Simulation summary

NbO₅Ta (Pm) (+1.5% [001] uniaxial strain, lateral dimensions fixed) was studied in PBE, where its mean distance to the nearest neighbour equals 1.936 Å, its shortest distance from Nb to its first shell of neighbours equals 1.882 Å and its longest distance from Nb to its first shell of neighbours equals 2.330 Å.
MnPt₃ (Pm3̄m) (fixed MnCo₃ cell) was studied in r²SCAN, where its mean distance to the nearest neighbour equals 2.420 Å and its mean distance from the Pt site to its 12 nearest neighbours equals 2.420 Å.
O₆RuSr₂Ti (P4/mmm) ((100)-plane biaxial strain: +2.4%, cell clamped out of plane) was studied in r²SCAN, where its mean distance to the nearest neighbour equals 2.142 Å, its shortest distance from Ru to its first shell of neighbours equals 1.961 Å and its longest distance from Ru to its first shell of neighbours equals 2.042 Å.
Within r²SCAN, In₂N₄ScY (Pm) ((001)-plane biaxial strain: +3%, cell clamped out of plane) is found to have a mean distance to the nearest neighbour of 2.357 Å, a shortest distance from In to its first shell of neighbours of 2.335 Å and a longest distance from In to its first shell of neighbours of 2.455 Å.
Within LDA, GaIn₂N₃ (P3m1) ([11̄00]–[0001] shear strain: +1.5%) is found to have a mean distance to the nearest neighbour of 2.027 Å, a shortest distance from In to its first shell of neighbours of 2.099 Å and a longest distance from In to its first shell of neighbours of 2.157 Å.
Within PBE, RbI (rubidium iodide) (Pm3̄m) (fixed CsI cell) is found to have a mean distance to the nearest neighbour of 4.043 Å and a mean distance from the Rb site to its 8 nearest neighbours of 4.043 Å.
Within PBEsol, YSc3O6 (R3) (+2.4% uniaxial strain along [0001], other dimensions held) is found to have a mean distance to the nearest neighbour of 2.107 Å, a shortest distance from Y to its first shell of neighbours of 2.186 Å and a longest distance from Y to its first shell of neighbours of 2.407 Å.
SnSSe (P3m1) (+2.4% biaxial strain in the (0001) plane, other dimensions held) was studied in r2SCAN+D3(BJ), where its mean distance to the nearest neighbour equals 2.660 Å, its shortest distance from Sn to its first shell of neighbours equals 2.620 Å and its longest distance from Sn to its first shell of neighbours equals 2.716 Å.
Within PBE+D3(BJ), NbMo3S8 (P-6m2) (+3% biaxial strain in the (0001) plane, other dimensions held) is found to have a mean distance to the nearest neighbour of 2.438 Å, a shortest distance from Nb to its first shell of neighbours of 2.462 Å and a longest distance from Nb to its first shell of neighbours of 2.462 Å.
BiS₃Sb (C2/m) (fixed BiSbSe₃ cell) was studied in PBE+D3(BJ), where its mean distance to the nearest neighbour equals 2.561 Å and its mean distance from the S site to its first shell of neighbours equals 2.796 Å.
AsBaFZn (P4/nmm) (-2.4% [100] uniaxial strain, lateral dimensions fixed) was studied in r²SCAN, where its mean distance to the nearest neighbour equals 2.577 Å, its shortest distance from F to its first shell of neighbours equals 2.609 Å and its longest distance from F to its first shell of neighbours equals 2.625 Å.
AlAs₃GaIn (P3m1) (+1.5% [112̄0] uniaxial strain, lateral dimensions fixed) was studied in PBE, where its mean distance to the nearest neighbour equals 2.520 Å, its shortest distance from Al to its first shell of neighbours equals 2.475 Å and its longest distance from Al to its first shell of neighbours equals 2.544 Å.
Within PBE, MgS₅Zn₄ (Cm) (fixed CdZn₄S₅ cell) is found to have a mean distance to the nearest neighbour of 2.389 Å and a mean distance from the Mg site to its 4 nearest neighbours of 2.448 Å.
InBi (indium bismuthide) (Immm) (+1% [100] uniaxial strain, lateral dimensions fixed) was studied in PBEsol, where its mean distance to the nearest neighbour equals 3.105 Å, its shortest distance from In to its first shell of neighbours equals 3.105 Å and its longest distance from In to its first shell of neighbours equals 3.302 Å.
MoNb₃S₈ (Pmm2) (+2% [001] uniaxial strain, lateral dimensions fixed) was studied in rev-vdW-DF2, where its mean distance to the nearest neighbour equals 2.457 Å, its shortest distance from Nb to its first shell of neighbours equals 2.463 Å and its longest distance from Nb to its first shell of neighbours equals 2.500 Å.
A sheet of MnCrO4 was studied in PBEsol, where its mean distance to the nearest neighbour equals 1.898 Å, its height between the outermost atoms equals 1.900 Å, its lattice constant a equals 2.856 Å, its lattice constant b equals 4.953 Å and its mean distance from the Mn site to its 6 nearest neighbours equals 1.898 Å.
Within PBEsol, O₄TaV (I4₁md) ((001)-plane biaxial strain: +2%, cell clamped out of plane) is found to have a mean distance to the nearest neighbour of 1.994 Å, a shortest distance from V to its first shell of neighbours of 2.007 Å and a longest distance from V to its first shell of neighbours of 2.032 Å.
MgO₃Zn₂ (Cm) (+2.4% [100] uniaxial strain, lateral dimensions fixed) was studied in PBE, where its mean distance to the nearest neighbour equals 2.007 Å, its shortest distance from Mg to its first shell of neighbours equals 1.991 Å and its longest distance from Mg to its first shell of neighbours equals 2.017 Å.
Within PBE, AgF₆GeRb (P3m1) (+1.6% [0001] uniaxial strain, lateral dimensions fixed) is found to have a mean distance to the nearest neighbour of 2.031 Å, a shortest distance from Ge to its first shell of neighbours of 1.831 Å and a longest distance from Ge to its first shell of neighbours of 1.846 Å.
HgISbZn (P3m1) (fixed HgZnAsI cell) was studied in PBE+D3(BJ), where its mean distance to the nearest neighbour equals 2.598 Å and its mean distance from the Sb site to its 4 nearest neighbours equals 2.512 Å.
CaO₆Pb₂Sr (P4/mmm) (fixed SrCaHf₂O₆ cell) was studied in LDA, where its mean distance to the nearest neighbour equals 2.190 Å and its mean distance from the Pb site to its 6 nearest neighbours equals 2.024 Å.
A two-dimensional crystal of Bi₄GeSnTe₈ (isotropic in-plane strain of +3.6%) was studied in r²SCAN, where its mean distance to the nearest neighbour equals 3.083 Å, its height between the outermost atoms equals 10.77 Å, its shortest distance from Ge to its first shell of neighbours equals 3.070 Å and its longest distance from Ge to its first shell of neighbours equals 3.085 Å.
CdPb₃S₄ (R3̄m) (fixed Pb₃CdSe₄ cell) was studied in PBEsol, where its mean distance to the nearest neighbour equals 2.968 Å and its mean distance from the S site to its 6 nearest neighbours equals 2.995 Å.
O₆RbRu₂Sc (I4̄2m) (fixed KScRu₂O₆ cell) was studied in PBEsol, where its mean distance to the nearest neighbour equals 2.028 Å and its mean distance from the Rb site to its 20 nearest neighbours equals 2.975 Å.